DFT results

tungsten carbide WC (P-6m2, no. 187), vacancy-mediated Pd diffusion, substitutional on the W site, paired with V_W by RPBE on r²SCAN geometries (remark: not checked against measurements; activation energies built on it missed their lab check) -> E_m in the (001) plane 3.80 eV, upper bound on the migration barrier for three-dimensional diffusion 4.27 eV, highest transition-state energy among the impurity hops, referenced to the ground-state impurity–vacancy complex 3.07 eV
NiAl intermetallic (Pm-3m, no. 221), vacancy-mediated La diffusion, substitutional on the Al site, paired with V_Al by RPBE on r²SCAN geometries (remark: not checked against measurements; activation energies built on it missed their lab check) -> barrier to long-range 3D migration 2.75 eV, highest transition-state energy among the impurity hops, referenced to the ground-state impurity–vacancy complex 2.75 eV
Ti3SiC2 (P63/mmc), Os migration by the interstitial mechanism by r2SCAN meta-GGA (remark: not checked against measurements) -> E_m in the (001) plane 1.25 eV, upper bound on the migration barrier for three-dimensional diffusion 9.41 eV, highest saddle-point energy along the Os diffusion path relative to bulk Os 2.11 eV
niobium boride NbB2 (P6/mmm, no. 191), vacancy-mediated La diffusion, substitutional on the Nb site, paired with V_Nb by PBEsol on r²SCAN geometries (remark: not checked against measurements; activation energies built on it missed their lab check) -> E_m in the (001) plane 6.02 eV, upper bound on the migration barrier for three-dimensional diffusion 9.40 eV, highest transition-state energy among the impurity hops, referenced to the ground-state impurity–vacancy complex 3.81 eV